DFT (LDA) gives the (0001) surface of AlP3 (space group R-3m, no. 166) (film thickness 9.1 Å) an E_vac − E_CBM of 5.29 eV.